DFT results

| Crystal | Case | Method | Remark | Result |
|---|---|---|---|---|
| amorphous In-Ga-Zn oxide (In:Ga:Zn = 4:2:3) | O atom (bonded to 2 In and 1 Zn; 3.26 Å from the defect) at an O vacancy (charge +2; the missing O was bonded to 1 In, 1 Ga and 1 Zn; nearest metals Zn at 2.1 Å, Ga at 2.4 Å, In at 2.5 Å, In at 3.0 Å and Zn at 3.0 Å) | LAK on r2SCAN geometries | such values missed their lab check; a learned potential made the glass | quadrupole coupling C_Q of ¹⁷O 5.21 MHz |
| amorphous InGaZnO4 quenched at 270 K/ps | O atom (bonded to 2 In, 1 Ga and 1 Zn at 1.83 to 2.23 Å), defect-free, melt-quenched sample 6 | r2SCAN with semicore states | such values missed their lab check; a learned potential made the glass; the sign means little, as η is near 1 | quadrupole coupling C_Q of ¹⁷O 3.00 MHz |
| a-InGaZnO (In:Ga:Zn = 4:1:1) | O atom (bonded to 3 In; 3.11 Å from the defect) at an O vacancy (charge 0; the missing O was bonded to 3 In and 1 Zn; nearest metals Zn at 1.9 Å, In at 2.0 Å, In at 2.1 Å, In at 2.3 Å and In at 3.7 Å) | HSE06 on r2SCAN geometries | such values missed their lab check; a learned potential made the glass; it may ionize in a larger cell | quadrupole coupling C_Q of ¹⁷O 5.13 MHz |
| a-InGaZnO (In:Ga:Zn = 1:3:6) | O atom (bonded to 2 Ga and 2 Zn; 3.26 Å from the defect) at interstitial H (charge -1; as a hydroxyl; nearest metals Ga at 2.3 Å, Zn at 2.4 Å, Zn at 2.7 Å, Zn at 2.8 Å and In at 3.0 Å) | DFT (r2SCAN) | such values missed their lab check; a learned potential made the glass; metals trap two of the electrons, and in HSE06 such forms are almost never as stable as charge +1 | quadrupole coupling C_Q of ¹⁷O -2.60 MHz; field-gradient asymmetry η 0.44 |
| amorphous In-Ga-Zn oxide (In:Ga:Zn = 1:1:4) | O atom (bonded to 2 Ga and 1 Zn; 3.14 Å from the defect) at an O vacancy holding two H (charge +2; as one H on metal and a hydroxyl; the missing O was bonded to 1 In and 3 Zn; nearest metals Zn at 1.9 Å, Zn at 2.0 Å, Zn at 2.4 Å, In at 2.6 Å and Ga at 3.1 Å) | LAK on r2SCAN geometries | such values missed their lab check; a learned potential made the glass | quadrupole coupling C_Q of ¹⁷O 5.15 MHz |
| amorphous In-Ga oxide (In:Ga = 3:1) | O atom (bonded to 4 In at 2.13 to 2.18 Å), defect-free, quenched sample 1 | HSE06 on r2SCAN geometries | such values missed their lab check; a learned potential made the glass; the sign means little, as η is near 1 | quadrupole coupling C_Q of ¹⁷O -2.17 MHz |
| a-InGaZnO (In:Ga:Zn = 2:2:1) | O atom (bonded to 1 In and 2 Ga at 1.84 to 2.15 Å), defect-free, melt-quenched sample 1 | DFT (r2SCAN) | such values missed their lab check; a learned potential made the glass | quadrupole coupling C_Q of ¹⁷O 6.52 MHz; field-gradient asymmetry η 0.35 |
| a-InGaZnO (In:Ga:Zn = 3:1:1) | O atom (bonded to 4 In; 3.57 Å from the defect) at interstitial H (charge +1; as a hydroxyl; nearest metals In at 2.6 Å, In at 2.6 Å, In at 2.8 Å, In at 2.9 Å and In at 3.1 Å) | LAK on r2SCAN geometries | such values missed their lab check; a learned potential made the glass | quadrupole coupling C_Q of ¹⁷O 2.48 MHz |
| amorphous In-Ga-Zn oxide (In:Ga:Zn = 1:2:1) | O atom (bonded to 1 In, 2 Ga and 1 Zn; 2.62 Å from the defect) at an O vacancy holding two H (charge 0; as two H on metals; the missing O was bonded to 1 In, 2 Ga and 1 Zn; nearest metals Ga at 1.8 Å, Ga at 2.1 Å, In at 2.1 Å, Zn at 2.6 Å and Zn at 3.6 Å) | DFT (r2SCAN) | such values missed their lab check; a learned potential made the glass | quadrupole coupling C_Q of ¹⁷O 1.98 MHz; field-gradient asymmetry η 0.82 |
| a-InGaZnO (In:Ga:Zn = 1:3:2) | O atom (bonded to 1 Ga and 3 Zn; to 1 Ga and 2 Zn without the defect; 3.11 Å from the defect) at interstitial H (charge -1; as a hydroxyl; nearest metals Ga at 2.3 Å, Zn at 2.6 Å, Ga at 2.7 Å, Zn at 2.9 Å and Zn at 3.3 Å) | DFT (r2SCAN) | such values missed their lab check; a learned potential made the glass; metals trap two of the electrons, and in HSE06 such forms are almost never as stable as charge +1; the sign means little, as η is near 1 | quadrupole coupling C_Q of ¹⁷O 3.50 MHz; field-gradient asymmetry η 0.93 |
| glassy Ga2O3 | O atom (bonded to 3 Ga; 3.18 Å from the defect) at an O vacancy holding one H (charge +1; as H on metal; the missing O was bonded to 3 Ga; nearest metals Ga at 1.7 Å, Ga at 2.5 Å, Ga at 2.6 Å, Ga at 3.6 Å and Ga at 3.6 Å) | HSE06 on r2SCAN geometries | such values missed their lab check; a learned potential made the glass; includes a lasting rearrangement of the glass; the sign means little, as η is near 1 | quadrupole coupling C_Q of ¹⁷O 3.68 MHz |
| amorphous In-Ga-Zn oxide (In:Ga:Zn = 2:1:1) | O atom (bonded to 2 In and 1 Zn; 3.52 Å from the defect) at interstitial H (charge +1; as a hydroxyl; nearest metals Zn at 2.3 Å, Ga at 2.4 Å, Zn at 2.9 Å, Zn at 3.0 Å and In at 3.0 Å) | HSE06 on r2SCAN geometries | such values missed their lab check; a learned potential made the glass; the structure isn't a minimum in HSE06 | quadrupole coupling C_Q of ¹⁷O 3.90 MHz |
| gallium zinc oxide (amorphous, 1 Ga per 5 Zn) | O atom (bonded to 4 Zn; 3.24 Å from the defect) at interstitial H (charge -1; as a hydroxyl; nearest metals Zn at 2.5 Å, Zn at 2.5 Å, Zn at 2.6 Å, Zn at 2.6 Å and Zn at 3.1 Å) | DFT (r2SCAN) | such values missed their lab check; a learned potential made the glass; metals trap two of the electrons, and in HSE06 such forms are almost never as stable as charge +1; includes a lasting rearrangement of the glass | quadrupole coupling C_Q of ¹⁷O 1.66 MHz; field-gradient asymmetry η 0.61 |
| a-InGaZnO (In:Ga:Zn = 5:1:3) | O atom (bonded to 2 In and 2 Zn; to 3 In and 1 Zn without the defect; 2.61 Å from the defect) at an O vacancy (charge +2; the missing O was bonded to 3 In and 1 Zn; nearest metals Zn at 2.1 Å, In at 2.5 Å, In at 2.8 Å, In at 2.9 Å and Zn at 3.2 Å) | HSE06 on r2SCAN geometries | such values missed their lab check; a learned potential made the glass; includes a lasting rearrangement of the glass | quadrupole coupling C_Q of ¹⁷O 2.52 MHz |
| indium gallium oxide (amorphous, 1 In per 5 Ga) | O atom (bonded to 1 In and 2 Ga; 2.65 Å from the defect) at an O vacancy holding one H (charge -1; as H on metal; the missing O was bonded to 1 In and 3 Ga; nearest metals Ga at 1.5 Å, Ga at 2.1 Å, Ga at 2.1 Å, In at 2.3 Å and In at 3.5 Å) | DFT (r2SCAN) | such values missed their lab check; a learned potential made the glass; metals trap two of the electrons, and in HSE06 such forms are almost never as stable as charge +1 | quadrupole coupling C_Q of ¹⁷O 5.69 MHz; field-gradient asymmetry η 0.20 |
| amorphous In2O3 | O atom (of a hydroxyl; neighbours In at 2.27 Å (which has 4 O), In at 2.32 Å (5 O), In at 2.34 Å (5 O); H at 0.993 Å; 0.99 Å from the defect) at interstitial H (charge -1; as a hydroxyl; nearest metals In at 2.6 Å, In at 2.7 Å, In at 2.8 Å, In at 2.8 Å and In at 3.1 Å) | DFT (r2SCAN) | such values missed their lab check; a learned potential made the glass; it may ionize in a larger cell; metals trap two of the electrons, and in HSE06 such forms are almost never as stable as charge +1; includes a lasting rearrangement of the glass | quadrupole coupling C_Q of ¹⁷O -3.92 MHz; field-gradient asymmetry η 0.56 |